{"compound": "clean Si(001)-2×1", "system": "band of the skeletal bend at C bonded to four Si (mixed with the motion of the slab's own bonds; symmetric Si-C stretch of C bonded to four Si; one mode per cell) at the reacting site after the step SiH2Cl2(g) → SiHCl2* + H* (at the two atoms of one dimer (bare Si and bare C)), 2.4 nm² cell", "method": "DFT (PBEsol)", "remark": "the product may have lower forms", "harmonic wavenumber [cm-1]": 576}
{"compound": "SiO₂ (amorphous, surface OH: 4.1 nm⁻²)", "system": "band of the antisymmetric C-H stretch of CH3 bonded to N (the higher in wavenumber of 2 such; one mode per cell) at the reacting site before the step O-H* + O-SiMe2(NMe2)* → (O)2SiMe2* + HNMe2 (earlier: SiMe2(NMe2)2 binds at O-H and loses NMe2 as HNMe2), simulation cell of 1.5 nm²", "method": "r²SCAN+rVV10", "remark": "such values missed their lab check in r2SCAN+rVV10; one small patch, and a learned potential made the glass", "harmonic wavenumber [cm-1]": 3129, "anharmonic wavenumber (Morse estimate) [cm-1]": 3006, "harmonic wavenumber with D in place of H [cm-1]": 2315}